Calculated properties

We ran r2SCAN+rVV10 on K2ZnCoH6 (P-3m1) (remark: doubtful: it includes the strain energy of another functional's geometry) and found that its energy of formation is -0.23 eV per atom.

We ran PBEsol on trigonal NbNi2Rh3Al2 (P3m1) and found that its volume is 13.8 Å³ per atom.

We ran AFQMC on LiZnBN2 (I-4m2) and found that its cohesive energy is 4.443 eV/atom.

When VSn2PtS8 (P-3m1) (on the lattice of VSn2PtSe8) is calculated with rev-vdW-DF2, the calculated band gap is 0.00 eV.